Computed values

When pyrite-type plumbic oxide (uniaxial strain ε = +3% along [001]) is calculated with optB86b-vdW, the theoretical band gap is 0.00 eV. In experiments on unstrained PbO2 (β, P42/mnm), the optical gap is 1.7 eV.

We ran r2SCAN on Ti3Ta2NbGe4 [Amm2, #38] and found that its distance from niobium to the furthest atom in its first coordination sphere is 2.739 angstrom.

When C14H8S6 [P21/c] (at 4 GPa) is calculated with HSE06+D3(BJ) (remark: doubtful: the cell isn't fully relaxed), the softest optical mode frequency at q = 0 (negative if unstable) is 22.46 cm^-1.

When Au3Ni5 [I-4m2, #119] (spin-restricted) is calculated with PBEsol, the volume is 12.9 Å³ per atom.

When RuAl3 [P6_3/mmc, #194] is calculated with PBEsol, the volume is 15.2 Å³ per atom.

We ran r2SCAN on K2PbZn2S4 [C2/m] and found that its CBM effective mass is 0.51 m0.

We ran PET-MAD-S 1.6 (machine-learned potential) on GeSeO [P31] and found that its C44 is 28.37 GPa, its polycrystalline Poisson's ratio ν (Hill average) is 0.259, its polycrystalline longitudinal elastic wave velocity vl is 3.770 km/s, its polycrystalline transverse sound velocity is 2.150 km/s and its Debye temperature from elastic constants is 257.3 K.

We ran SevenNet-0 (machine-learned potential) on WMo2Ru3 [P-6m2, #187] (remark: without LO-TO splitting) and found that its highest phonon wavenumber at q = 0 (without LO–TO splitting) is 208 cm^-1.